According to HSE06 ΔSCF on r2SCAN+rVV10 geometries, a Zr atom (bonded to 3 N and 2 C, and to 2 O of the surface) of intact adsorbed ZrCp(NMe2)3 on hydroxylated monoclinic ZrO2(-111), with 4.5 bridging OH per nm² (coverage 0.75 per nm²) (remark: not checked against measurements; partly dissociated, with a bond stretched by over 18%; a bond of the surface opens; less sure for a transition metal in a compound) has a Zr 3d5/2 chemical shift relative to Zr bonded to 3 N and 5 C in gaseous cyclopentadienyltris(dimethylamido)zirconium of 0.33 eV.